Na2ZnHfSeS3 (Cm)
functional: PET-OMAD-S (machine-learned potential)
compression modulus: 38 GPa

Lu1 N2 Sc1 (P3m1, No. 156)
functional: PBEsol
compression modulus: 197 GPa

Mn2 Se4 Si1 (Cmmm, No. 65)
functional: MACE-MPA-0 (machine-learned potential)
compression modulus: 49 GPa

Al2 Rh1 Ru3 Ti2 (I-4m2, No. 119)
functional: PBEsol
compression modulus: 227 GPa

RbLiCdF6 (P312)
functional: vdW-DF-C09
compression modulus: 29 GPa

As2 Ba1 Cr1 Ni1 (I-4m2, No. 119)
functional: PBEsol
compression modulus: 73 GPa

Ag2 Ba1 F8 Ti1 (P2/m, No. 10)
functional: PET-MAD-S 1.6 (machine-learned potential)
compression modulus: 38 GPa

Al2 Zn1 Zr2 (I4/mmm, No. 139)
functional: PBEsol
compression modulus: 107 GPa